Computed values

crystal	symmetry	system	method	result
Ag<sub>2</sub>SnWO<sub>6</sub>	R-3	-	PET-OMat-S (machine-learned potential)	mean atomic volume 12 Å3/atom
CsRbO	F-43m	-1.5% biaxial strain in the (001) plane, other dimensions held	r2SCAN	average electron effective mass 0.36 mₑ